Simulation summary

Within r2SCAN+rVV10, TiO2(110) [P42/mnm] on t-HfO2(100) is found to have an interface separation energy of 1.39 J/m2, a minimum atom–atom distance between film and substrate of 1.73 Å and an interfacial dipole shift of 1.43 eV.
Within r2SCAN+rVV10, Cmcm TaB(010) on P63/mcm Ti5Si3(10-11), fit 2 is found to have an interface separation energy of 5.18 J/m2, a minimum atom–atom distance between film and substrate of 2.47 Å and a contact potential across the interface of 0.922 eV.
Within r2SCAN+rVV10, P-3m1 Nd2O2Se(01-11) on Pnma Sb2S3(101), fit 2 is found to have an interface separation energy of 0.477 J/m2, a minimum atom–atom distance between film and substrate of 2.06 Å and an interfacial dipole shift of -0.564 eV.
Fm-3m CaF2(111) on F-43m ZnSe(111)A, fit 2 was studied in r2SCAN+rVV10, where its interface separation energy equals 0.737 J/m2, its minimum atom–atom distance between film and substrate equals 2.11 Å and its interfacial dipole shift equals -0.864 eV.
Within r2SCAN+rVV10, Cu3NbSe4(110) on La2Si2O7(011) is found to have an interface separation energy of 0.959 J/m2, a minimum atom–atom distance between film and substrate of 1.94 Å and an interfacial dipole shift of 1.47 eV.
R-3 NaBiO3(0001) on R-3c Al2O3(0001) was studied in r2SCAN+rVV10, where its interface separation energy equals 1.28 J/m2, its minimum atom–atom distance between film and substrate equals 1.92 Å and its interfacial dipole shift equals -2.43 eV.
Within r2SCAN+rVV10, HfC(100) on TiN(100) is found to have an interface separation energy of 1.38 J/m2, a minimum atom–atom distance between film and substrate of 2.11 Å and a contact potential across the interface of 1.44 eV.
Within r2SCAN+rVV10, CuAu3(100) on tetragonal BaTiO3(100), coincidence cell 3 (remark: this method failed a lab check: work of separation) is found to have an interface separation energy of 1.03 J/m2.
P63/mmc MoS2(0001) on P21/m PbTi3O7(001) was studied in r2SCAN+rVV10, where its interface separation energy equals 0.302 J/m2, its minimum atom–atom distance between film and substrate equals 2.79 Å and its interfacial dipole shift equals -0.139 eV.
rhombohedral BaTiO3(11-20) on KAuO2(010) was studied in r2SCAN+rVV10, where its interface separation energy equals 0.375 J/m2, its minimum atom–atom distance between film and substrate equals 2.50 Å and its interfacial dipole shift equals 2.15 eV.
PbSe(110) on RbHoSe2(10-14) was studied in r2SCAN+rVV10, where its interface separation energy equals 0.478 J/m2, its minimum atom–atom distance between film and substrate equals 2.95 Å and its interfacial dipole shift equals 0.549 eV.
ScAuSn(100) on BaSnO3(100) was studied in r2SCAN+rVV10, where its interface separation energy equals 2.24 J/m2, its minimum atom–atom distance between film and substrate equals 2.01 Å and its interfacial dipole shift equals 0.566 eV.
Within r2SCAN+rVV10, GeSb2Te4(0001) on La2Zr2O7(110) is found to have an interface separation energy of 0.263 J/m2, a minimum atom–atom distance between film and substrate of 3.22 Å and an interfacial dipole shift of 0.0110 eV.
Within r2SCAN+rVV10, Ni(001) on LaScO3(100) (orthorhombic perovskite structure) (remark: this method failed a lab check: a work of adhesion's change between two substrates) is found to have a work of interfacial separation per unit area of 1.78 J/m2, a W_ad (capped at 2γ_metal) of 1.78 J/m2 and a wetting angle of 113 °.
Within r2SCAN+rVV10, Cu3Ge(100) on HfSe3(001) (remark: this method failed a lab check: work of separation) is found to have an interface separation energy of 0.753 J/m2.
Within r2SCAN+rVV10, CaI2(0001) on BeO(10-10) is found to have an interface separation energy of 0.231 J/m2, a minimum atom–atom distance between film and substrate of 3.49 Å and an interfacial dipole shift of -0.248 eV.
Fd-3m LaRu2(110) on Fm-3m Cu(110), fit 4 was studied in r2SCAN+rVV10, where its interface separation energy equals 3.36 J/m2, its minimum atom–atom distance between film and substrate equals 2.47 Å and its contact potential across the interface equals -0.733 eV.
Within r2SCAN+rVV10, R-3m PtCoO2(0001) on Pm-3m ZrIr3(111) is found to have an interface separation energy of 6.20 J/m2, a minimum atom–atom distance between film and substrate of 2.74 Å and a contact potential across the interface of 0.576 eV.
Within r2SCAN+rVV10, Ti8C5(01-12) on tetragonal GeO2(100) (remark: this method failed a lab check: work of separation) is found to have an interface separation energy of 3.54 J/m2.
Sn(101) on Yb(111), coincidence cell 2 was studied in r2SCAN+rVV10, where its interface separation energy equals 1.92 J/m2 and its minimum atom–atom distance between film and substrate equals 3.06 Å.
Cd2GeAs4(001) on GeAsSe(001) was studied in r2SCAN+rVV10, where its interface separation energy equals 0.297 J/m2, its minimum atom–atom distance between film and substrate equals 3.37 Å and its interfacial dipole shift equals 0.000861 eV.
Within r2SCAN+rVV10, ScNi2(110) on CdTe(110) (remark: this method failed a lab check: work of separation) is found to have an interface separation energy of 1.97 J/m2.
Cmcm SrSn(010) on Fm-3m Au(111) was studied in r2SCAN+rVV10, where its interface separation energy equals 1.53 J/m2, its minimum atom–atom distance between film and substrate equals 2.88 Å and its contact potential across the interface equals -3.26 eV.
BiGaO3(001) on Cu3TaS4(110) was studied in r2SCAN+rVV10, where its interface separation energy equals 0.828 J/m2, its minimum atom–atom distance between film and substrate equals 1.88 Å and its interfacial dipole shift equals -0.0929 eV.
Within r2SCAN+rVV10, Ti2InN(0001) on TiN(100) is found to have an interface separation energy of 3.07 J/m2, a minimum atom–atom distance between film and substrate of 2.10 Å and a contact potential across the interface of 1.97 eV.
Within r2SCAN+rVV10, cubic ZnS(110) on AlN(11-20) is found to have an interface separation energy of 1.03 J/m2, a minimum atom–atom distance between film and substrate of 1.95 Å and an interfacial dipole shift of 0.638 eV.
Within r2SCAN+rVV10, R-3m BaNiF6(11-20) on R-3m CuRhO2(01-12) is found to have an interface separation energy of 1.50 J/m2, a minimum atom–atom distance between film and substrate of 2.02 Å and an interfacial dipole shift of 2.27 eV.
BeO(10-10) on CrGeTe3(0001) was studied in r2SCAN+rVV10, where its interface separation energy equals 0.328 J/m2, its minimum atom–atom distance between film and substrate equals 3.23 Å and its interfacial dipole shift equals -0.00258 eV.
Within r2SCAN+rVV10, Cu(100) on Mo2B(001), coincidence cell 3 is found to have an interface separation energy of 3.92 J/m2, a minimum atom–atom distance between film and substrate of 2.54 Å and a contact potential across the interface of -0.445 eV.
Within r2SCAN+rVV10, Zr5Ge3(10-10) on ScPtSb(110) (remark: this method failed a lab check: work of separation) is found to have an interface separation energy of 3.00 J/m2.
Fddd TiSi2(010) on P4/mmm Ba2Nb5O9(001) was studied in r2SCAN+rVV10, where its interface separation energy equals 1.36 J/m2, its minimum atom–atom distance between film and substrate equals 2.08 Å and its contact potential across the interface equals 1.43 eV.
Within r2SCAN+rVV10, Ag(001) on Ti-ended Ti2AlC(0001) (211 MAX structure) is found to have a work of interfacial separation per unit area of 3.10 J/m2, a W_ad (capped at 2γ_metal) of 2.59 J/m2, a wetting angle of 0 ° and an interface spacing of 2.30 Å.